DFT results

compound  symmetry  case  theory  remark  result
sodium copper selenide NaCuSe  P4/nmm  +2.4% uniaxial strain along [110]  PBEsol  doubtful  applied uniaxial stress (σ > 0 for tension) 0.827 GPa
lead germanide Pb3Ge5  Pm  on the lattice of Sn3Ge5  PBEsol  -  density of states within about 0.2 eV of the Fermi energy 0.439 states/eV per atom
Ti3S5Se  -  sheet, on the lattice of Hf3S5Se  optB88-vdW  -  theoretical E_g 0.42 eV
Sb  Im-3m  -  LDA  -  relative energy E_rel (reference: R-3m structure) 216.5 meV/atom
SrZnSeTe  R3m  -  PET-OMat-S (machine-learned potential)  -  lowest ω_opt(Γ) (< 0 if imaginary) 16.81 cm⁻¹
cubic BaSnO3  Pm-3m  -0.75% uniaxial strain along [110]  rigid-ion Morse (force field)  -  lowest ω_opt(Γ) (< 0 if imaginary) 139.3 cm⁻¹
alpha-MgH2  P42/mnm  -  PBEsol  -  theoretical lowest direct band-gap energy E_dir 4.397 eV
ordered Sn0.125Si0.875  R3m  +1% biaxial strain in the (0001) plane  GFN1-xTB (tight binding)  -  atomic volume 23.4 Å³/atom